Simulation summary

formula & space group & functional & remark & mean distance from the Ge site to its first shell of neighbours [Å] \\
\hline
Ge$_{2}$Te & C2/m & DFT (PBEsol) & - & 3.325 \\
AuAgGe$_{4}$P$_{4}$ & P2/c & DFT (PBEsol) & - & 2.442 \\
CsGeH & P21/m & DFT (PBEsol) & doubtful & 1.618 \\
MgGe2Sn2O5 & Cm & DFT (PBEsol) & - & 2.163 \\
ScGe$_{2}$ (scandium digermanide) & C2/m & DFT (PBEsol) & - & 2.529 \\
Ge$_{2}$C$_{3}$ & C2/m & DFT (r2SCAN) & - & 1.979 \\
MnBGe & P2$_{1}$/m & DFT (r2SCAN) & - & 2.131 \\
W2Ge3 & C2/m & DFT (r2SCAN) & - & 2.624 \\